Computed values

With r2SCAN+rVV10, we obtain for Ca1 Na1 P1 (space group F-43m) a Fröhlich coupling constant for electrons of 1.17, a binding energy of the large electron polaron of 46.5 meV, a dimensionless Fröhlich parameter α (holes) of 3.03, a large-polaron binding energy Ep (holes) of 123.7 meV, a mean LO-phonon energy ELO of 39 meV and a total (electronic + ionic) dielectric constant used for polaron modeling of 9.2. With r2SCAN+rVV10, we obtain for Li1 P1 Sr1 (space group P63/mmc) a Fröhlich coupling constant for electrons of 1.37, a binding energy of the large electron polaron of 47.2 meV, a dimensionless Fröhlich parameter α (holes) of 1.24, a large-polaron binding energy Ep (holes) of 42.5 meV, a mean LO-phonon energy ELO of 34 meV and a total (electronic + ionic) dielectric constant used for polaron modeling of 19.4. With r2SCAN+rVV10, we obtain for S1 Se2 Y2 (space group Immm) a Fröhlich coupling constant for electrons of 1.31, a binding energy of the large electron polaron of 45.2 meV, a dimensionless Fröhlich parameter α (holes) of 1.34, a large-polaron binding energy Ep (holes) of 46.4 meV, a mean LO-phonon energy ELO of 34 meV and a total (electronic + ionic) dielectric constant used for polaron modeling of 14.8. Calculations on rubidium fluoride (RbF) (space group F-43m) with r2SCAN yield a Fröhlich coupling constant for electrons of 4.61, a binding energy of the large electron polaron of 164.3 meV, a dimensionless Fröhlich parameter α (holes) of 20.04, a mean LO-phonon energy ELO of 33 meV, an electronic dielectric constant used for the polaron calculation of 1.77 and a total (electronic + ionic) dielectric constant used for polaron modeling of 3.7.